Calculated properties

Formula & Space group & Case & Theory & Remark & Result \\
\hline
monoclinic Ga$_{5}$AlN$_{3}$P$_{3}$ & Cm, monoclinic & neutral missing Ga atom (next to 4 P), 36-atom supercell, referenced to the pure elements & AM05 & doubtful: it includes the strain energy of another functional's geometry & ΔE$_{f}$ 2.1 eV \\
monoclinic Pd$_{6}$CuGa$_{5}$ & P2/m, monoclinic & - & r²SCAN & - & separation of the closest pair of atoms 2.539 Å \\